With a collision-limit estimate on ωB97M(2)//PBE0-D3(BJ), we obtain for the gas-phase reaction Si(hmds)(OMe)3 → Si(OMe)3 + hmds (hmds: bis(trimethylsilyl)amido) (remark: not checked against measurements) an upper bound on log10(k∞/s⁻¹) at 200 °C of -34.5, an upper bound on log10(k∞/s⁻¹) at 300 °C of -24.7 and an upper bound on log10(k∞/s⁻¹) at 400 °C of -17.8.
With a collision-limit estimate on CCSD(T)//PBE0-D3(BJ), we obtain for the gas-phase reaction InCl2Br → InClBr + Cl (remark: not checked against measurements) an upper bound on log10(k∞/s⁻¹) at 200 °C of -21.7, an upper bound on log10(k∞/s⁻¹) at 300 °C of -14.9 and an upper bound on log10(k∞/s⁻¹) at 400 °C of -10.1.
With a collision-limit estimate on PBE0-D3(BJ), we obtain for the gas-phase reaction Fe(Me-amd)3 → Fe(Me-amd)2 + Me-amd (Me-amd: N,N'-dimethylacetamidinato) (remark: not checked against measurements; a ground state's spin is unsure) an upper bound on log10(k∞/s⁻¹) at 200 °C of 0.0, an upper bound on log10(k∞/s⁻¹) at 300 °C of 3.5 and an upper bound on log10(k∞/s⁻¹) at 400 °C of 5.9.
With a collision-limit estimate on CCSD(T)//PBE0-D3(BJ), we obtain for the gas-phase reaction AuMe(NH3) → AuMe + NH3 (remark: not checked against measurements) an upper bound on log10(k∞/s⁻¹) at 200 °C of 4.0, an upper bound on log10(k∞/s⁻¹) at 300 °C of 6.3 and an upper bound on log10(k∞/s⁻¹) at 400 °C of 7.9.
With a collision-limit estimate on ωB97M(2)//PBE0-D3(BJ), we obtain for the gas-phase reaction AuMe3(py) → AuMe3 + pyridine (py: pyridine) (remark: not checked against measurements) an upper bound on log10(k∞/s⁻¹) at 200 °C of 4.6, an upper bound on log10(k∞/s⁻¹) at 300 °C of 7.2 and an upper bound on log10(k∞/s⁻¹) at 400 °C of 8.9.
With a collision-limit estimate on CCSD(T)//PBE0-D3(BJ), we obtain for the gas-phase reaction Mg(NMe2)2 → Mg(NMe2) + NMe2 (remark: not checked against measurements) an upper bound on log10(k∞/s⁻¹) at 200 °C of -12.1, an upper bound on log10(k∞/s⁻¹) at 300 °C of -6.6 and an upper bound on log10(k∞/s⁻¹) at 400 °C of -2.7.
With a collision-limit estimate on PBE0-D3(BJ), we obtain for the gas-phase reaction Cu(nacnac)(PH3) → Cu(nacnac) + PH3 (nacnac: N,N'-dimethyl-2,4-pentanediiminato) (remark: not checked against measurements) an upper bound on log10(k∞/s⁻¹) at 200 °C of 4.4, an upper bound on log10(k∞/s⁻¹) at 300 °C of 6.6 and an upper bound on log10(k∞/s⁻¹) at 400 °C of 8.1.
Calculations on the gas-phase reaction AsMe2(tBu) → AsMe2 + tBu with a collision-limit estimate on ωB97M-V//PBE0-D3(BJ) (remark: not checked against measurements) yield an upper bound on log10(k∞/s⁻¹) at 200 °C of -6.0, an upper bound on log10(k∞/s⁻¹) at 300 °C of -1.5 and an upper bound on log10(k∞/s⁻¹) at 400 °C of 1.7.
Calculations on the gas-phase reaction Ca(OMe)2 → Ca(OMe) + OMe with a collision-limit estimate on ωB97M-V//PBE0-D3(BJ) (remark: not checked against measurements) yield an upper bound on log10(k∞/s⁻¹) at 200 °C of -26.5, an upper bound on log10(k∞/s⁻¹) at 300 °C of -18.8 and an upper bound on log10(k∞/s⁻¹) at 400 °C of -13.4.
Calculations on the gas-phase reaction AlMe2(OAc) → AlMe2 + OAc with a collision-limit estimate on PBE0-D3(BJ) (remark: not checked against measurements) yield an upper bound on log10(k∞/s⁻¹) at 200 °C of -41.6, an upper bound on log10(k∞/s⁻¹) at 300 °C of -31.0 and an upper bound on log10(k∞/s⁻¹) at 400 °C of -23.4.
With a collision-limit estimate on CCSD(T)//PBE0-D3(BJ), we obtain for the gas-phase reaction BMe2(SH) → BMe2 + SH (remark: not checked against measurements) an upper bound on log10(k∞/s⁻¹) at 200 °C of -31.7, an upper bound on log10(k∞/s⁻¹) at 300 °C of -23.0 and an upper bound on log10(k∞/s⁻¹) at 400 °C of -16.8.
With a collision-limit estimate on ωB97M-V//PBE0-D3(BJ), we obtain for the gas-phase reaction NbCl4(NHtBu) → NbCl4 + NHtBu (remark: not checked against measurements) an upper bound on log10(k∞/s⁻¹) at 200 °C of -7.4, an upper bound on log10(k∞/s⁻¹) at 300 °C of -2.6 and an upper bound on log10(k∞/s⁻¹) at 400 °C of 0.7.
Calculations on the gas-phase reaction [MoOF4]2 → 2 MoOF4 with a collision-limit estimate on CCSD(T)//PBE0-D3(BJ) (remark: not checked against measurements) yield an upper bound on log10(k∞/s⁻¹) at 200 °C of 10.7, an upper bound on log10(k∞/s⁻¹) at 300 °C of 12.0 and an upper bound on log10(k∞/s⁻¹) at 400 °C of 12.9.
Calculations on the gas-phase reaction Se(OiPr)2 → Se(OiPr) + OiPr with a collision-limit estimate on r²SCAN-D4//PBE0-D3(BJ) (remark: not checked against measurements) yield an upper bound on log10(k∞/s⁻¹) at 200 °C of -4.9, an upper bound on log10(k∞/s⁻¹) at 300 °C of -0.5 and an upper bound on log10(k∞/s⁻¹) at 400 °C of 2.6.
Calculations on the gas-phase reaction Mn(MeCp)(CO)3 → Mn(CO)3 + MeCp with a collision-limit estimate on r²SCAN-D4//PBE0-D3(BJ) (remark: not checked against measurements; a ground state's spin is unsure) yield an upper bound on log10(k∞/s⁻¹) at 200 °C of -29.1, an upper bound on log10(k∞/s⁻¹) at 300 °C of -20.1 and an upper bound on log10(k∞/s⁻¹) at 400 °C of -13.8.
With a collision-limit estimate on PBE0-D3(BJ), we obtain for the gas-phase reaction [Li(OEt)]2 → 2 Li(OEt) (remark: not checked against measurements) an upper bound on log10(k∞/s⁻¹) at 200 °C of -8.0, an upper bound on log10(k∞/s⁻¹) at 300 °C of -3.3 and an upper bound on log10(k∞/s⁻¹) at 400 °C of 0.0.
With a collision-limit estimate on ωB97M(2)//PBE0-D3(BJ), we obtain for the gas-phase reaction TaI5 → TaI4 + I (remark: not checked against measurements) an upper bound on log10(k∞/s⁻¹) at 200 °C of -3.5, an upper bound on log10(k∞/s⁻¹) at 300 °C of 0.0 and an upper bound on log10(k∞/s⁻¹) at 400 °C of 2.6.
Calculations on the gas-phase reaction Mg(iBu)2 → Mg(iBu) + iBu with a collision-limit estimate on CCSD(T)//PBE0-D3(BJ) (remark: not checked against measurements) yield an upper bound on log10(k∞/s⁻¹) at 200 °C of -7.7, an upper bound on log10(k∞/s⁻¹) at 300 °C of -2.8 and an upper bound on log10(k∞/s⁻¹) at 400 °C of 0.6.
With a collision-limit estimate on PBE0-D3(BJ), we obtain for the gas-phase reaction BCl2(hmds) → BCl2 + hmds (hmds: bis(trimethylsilyl)amido) (remark: not checked against measurements) an upper bound on log10(k∞/s⁻¹) at 200 °C of -37.5, an upper bound on log10(k∞/s⁻¹) at 300 °C of -27.3 and an upper bound on log10(k∞/s⁻¹) at 400 °C of -20.1.
With a collision-limit estimate on PBE0-D3(BJ), we obtain for the gas-phase reaction ZnH(OtBu) → ZnH + OtBu (remark: not checked against measurements) an upper bound on log10(k∞/s⁻¹) at 200 °C of -21.1, an upper bound on log10(k∞/s⁻¹) at 300 °C of -14.2 and an upper bound on log10(k∞/s⁻¹) at 400 °C of -9.5.
Calculations on the gas-phase reaction Al(NHtBu)3 → Al(NHtBu)2 + NHtBu with a collision-limit estimate on PBE0-D3(BJ) (remark: not checked against measurements) yield an upper bound on log10(k∞/s⁻¹) at 200 °C of -21.7, an upper bound on log10(k∞/s⁻¹) at 300 °C of -14.2 and an upper bound on log10(k∞/s⁻¹) at 400 °C of -8.9.
Calculations on the gas-phase reaction BMe2(nPr) → BMe2 + nPr with a collision-limit estimate on CCSD(T)//PBE0-D3(BJ) (remark: not checked against measurements) yield an upper bound on log10(k∞/s⁻¹) at 200 °C of -26.2, an upper bound on log10(k∞/s⁻¹) at 300 °C of -18.1 and an upper bound on log10(k∞/s⁻¹) at 400 °C of -12.5.
With a collision-limit estimate on ωB97M(2)//PBE0-D3(BJ), we obtain for the gas-phase reaction Ga(NH2)(NMe2)2 → Ga(NMe2)2 + NH2 (remark: not checked against measurements) an upper bound on log10(k∞/s⁻¹) at 200 °C of -22.9, an upper bound on log10(k∞/s⁻¹) at 300 °C of -15.7 and an upper bound on log10(k∞/s⁻¹) at 400 °C of -10.7.
With a collision-limit estimate on PBE0-D3(BJ), we obtain for the gas-phase reaction AlMe2(dmp) → AlMe2 + dmp (dmp: 3-dimethylaminopropyl) (remark: not checked against measurements) an upper bound on log10(k∞/s⁻¹) at 200 °C of -24.0, an upper bound on log10(k∞/s⁻¹) at 300 °C of -16.2 and an upper bound on log10(k∞/s⁻¹) at 400 °C of -10.7.